Co₆SnTeSe [I4mm, no. 107], magnetic ordering: ferromagnetic; DFT-r2SCAN; net spin moment 0.72 μ_B/atom
Co₄PdNi [Cm, no. 8]; mBEEF; net spin moment 1.40 μ_B/atom